{"formula": "tetragonal ordered LaIn0.2Ga0.8", "sg": "#123", "xc": "r2SCAN", "La-5d N(E_F) per eV per La atom": 0.54, "La-4f N(E_F) per eV per La atom": 0.065, "In-5s N(E_F) per eV per In atom": 0.033, "In-5p N(E_F) per eV per In atom": 0.29, "Ga-4s N(E_F) per eV per Ga atom": 0.033, "Ga-4p N(E_F) per eV per Ga atom": 0.24}
{"formula": "Ga", "sg": "Cmce", "xc": "r2SCAN", "average interband ε₂ between 800 and 2500 nm": 36}